crystal	symmetry	system	functional	remark	result
Sc2SnSiO7	Cm	-	DFT (r2SCAN)	-	softest optical mode frequency at q = 0 (negative if unstable) 89.41 cm⁻¹; average electronic part of the relative permittivity 3.483; n_avg (long-wavelength limit, mean over directions) 1.866
Cu2InGaSe2S2	Fmm2, No. 42	-	SevenNet-l3i5 (machine-learned potential)	-	volume per atom 22.1 Å³/atom
Rb2AgAsF6	Fm-3m, No. 225	-	DFT (PBEsol)	-	softest optical mode frequency at q = 0 (negative if unstable) -53.35 cm⁻¹; average electronic part of the relative permittivity 3.119; n_avg (long-wavelength limit, mean over directions) 1.766; birefringence n_∥ − n_⊥ relative to the optic axis 0.000
Ni8Sn intermetallic	I4/mmm, No. 139	-1.5% (001) biaxial strain	DFT (PBEsol)	-	softest optical mode frequency at q = 0 (negative if unstable) 142.1 cm⁻¹
Sc5Co4Ni intermetallic	P4/mmm, No. 123	+0.8% [100] uniaxial strain	hybrid DFT (HSE06)	-	computed E_g 0.00 eV
silver tetracyanoborate	P-43m, No. 215	+2.25% strain along [111], no Poisson relaxation	PET-MAD-S 1.6+D3(BJ) (machine-learned potential)	-	energy difference ΔE with respect to the unstrained lattice 1.488 meV/atom; axial stress under uniaxial loading (tensile positive) 1.180 GPa
MgLa2SiO6	I4/m, No. 87	+1.2% (001) biaxial strain	MACE-MPA-0 (machine-learned potential)	-	volume per atom 11.5 Å³/atom
MgY2Au intermetallic	P4/mmm, No. 123	-	hybrid DFT (HSE06)	-	elastic tensor component C13 39.91 GPa; elastic tensor component C33 78.40 GPa; elastic tensor component C44 38.45 GPa; ν_VRH 0.262; longitudinal acoustic velocity (polycrystalline average) 3.980 km/s; transverse elastic wave velocity in the polycrystal 2.260 km/s
Ni3Ga2Al intermetallic	P-3m1, No. 164	-	DFT (PBEsol)	-	electronic density of states near the Fermi level (within about 0.2 eV) 0.433 states/eV per atom; intraband plasma frequency ω_p (isotropic average) 7.121 eV; intraband plasma energy for polarisation parallel to the basal plane 7.160 eV; c-axis Drude plasma frequency 7.041 eV; direction-averaged ρλ 7.293 10⁻¹⁶ Ω m²; resistivity–mean free path product in the basal plane 7.207 10⁻¹⁶ Ω m²
CaRuPb2O6 (calcium ruthenium lead oxide)	R-3, No. 148	-	DFT (PBEsol)	without LO-TO splitting	ω_max(Γ) 683 cm⁻¹
SrCaMgTe3	C2/c	-	r2SCAN+SOC	-	hole effective mass (harmonic mean over directions) 0.348 m₀
CdHg2Te2Se	Cmc2_1, No. 36	-	DFT (PBEsol)	-	formation energy from the elements -0.25 eV atom⁻¹
Lu2C3N6	R-3c	on the lattice of Sc2C3N6	hybrid DFT (HSE06)	-	softest optical mode frequency at q = 0 (negative if unstable) -40.57 cm⁻¹
strontium thioaluminate	I422, No. 97	lattice fixed to that of BaAl2S4	PBEsol+SOC	without LO-TO splitting	ω_max(Γ) 498 cm⁻¹
HgMg3Te3Se	Pm	-	DFT (r2SCAN)	-	formation energy from the elements -0.90 eV atom⁻¹
MgHfIrTl	F-43m	-	hybrid DFT (HSE06)	-	softest optical mode frequency at q = 0 (negative if unstable) 120.5 cm⁻¹
ZnAl2SnO6 (zinc aluminum tin oxide)	R3, No. 146	-	BLYP	-	volume per atom 10.4 Å³/atom
ordered Zr0.5Ti0.5Zn2	F-43m, No. 216	+2.25% (001) biaxial strain	BEEF-vdW	-	electronic density of states near the Fermi level (within about 0.2 eV) 0.573 states/eV per atom; spin polarization around the Fermi energy -2.15 %; maximum local spin moment 1.184 μB; energy difference ΔE with respect to the unstrained lattice 8.917 meV/atom; mean in-plane stress (negative in compression) 3.936 GPa
LiTlZrF6 (lithium thallium zirconium fluoride)	P312, No. 149	lattice fixed to that of LiTlTiF6	DFT (PBEsol)	-	computed E_g 5.20 eV
AgLi4NBr2	R-3m, No. 166	lattice fixed to that of NaLi4NBr2	DFT (r2SCAN)	-	average nearest-neighbor distance 2.288 angstrom; ⟨d⟩ from the Ag site to its 6 NNs 2.884 angstrom
ordered Zn0.75Cd0.25Sn2	Pm-3m, No. 221	-	DFT (LDA)	doubtful: differences from other cells or methods may come from unequal k-meshes, smearings or other settings; without LO-TO splitting	ω_max(Γ) 147 cm⁻¹
TiIrCoAl intermetallic	F-43m, No. 216	8 GPa	SevenNet-l3i5 (machine-learned potential)	-	softest optical mode frequency at q = 0 (negative if unstable) 127.2 cm⁻¹
Zn2Cu intermetallic	P4/nmm, No. 129	biaxially strained by -3.6% in the (001) plane, cell otherwise fixed	HISS	-	softest optical mode frequency at q = 0 (negative if unstable) 97.32 cm⁻¹
CsBa2TaO5 (cesium barium tantalum oxide)	Immm, No. 71	-	DFT (LDA)	doubtful: it includes the strain energy of another functional's geometry	formation energy from the elements -2.99 eV atom⁻¹